When a 4-atom Ru cluster on bare monoclinic WO3(001) (lowest form found, unreacted with the surface) is calculated with DFT-PBEsol (remark: the same calculation in r2SCAN+rVV10 missed its lab check; the flat form isn't level), the energy gain per atom on clustering of isolated adatoms (positive if clustering is favourable) is 1.07 eV, the formation energy per atom relative to the bulk metal is 2.31 eV, the cluster binding energy per atom with respect to atoms in vacuum (> 0 if bound) is 5.46 eV and the fragmentation energy into adsorbed clusters of 2 and 2 atoms is 1.86 eV.
We ran DFT-PBEsol on Sn6 supported on 4H-SiC(0001) with one H bonded to every surface Si atom (putative global minimum, unreacted with the surface) (remark: the same calculation in r2SCAN+rVV10 missed its lab check) and found that its energy gain per atom on clustering of isolated adatoms (positive if clustering is favourable) is 2.43 eV, its energy cost of splitting off one atom as an isolated adatom is 3.33 eV, its fragmentation energy into adsorbed clusters of 4 and 2 atoms is 4.31 eV and its fragmentation energy into adsorbed clusters of 3 and 3 atoms is 5.01 eV.